{"compound": "HgAg7Sc2Y2", "space_group": "No. 1", "method": "PET-OMat-S (machine-learned potential)", "remark": "doubtful: the cell and its end members may not have kept one structure", "E_mix (ref. YScAg4 and YScHg4, both C2/m) [meV per atom]": -6.422}